Calculated properties

PBEsol on HSE06 geometries run on tetragonal SrTiO3 [I4/mcm], Pd on Ti's site, charge -2, spin 1, about Ci symmetry, nucleus: Pd with 6 O at 2.12 Å, part of the defect and with the most spin (remark: transition-metal guests' couplings missed their lab check; some of the distortion may be the host's own; the orbital term is left out, and may be large) finished: ¹⁰⁵Pd axial hyperfine constant b (with A∥ = a + 2b) = -1.14 MHz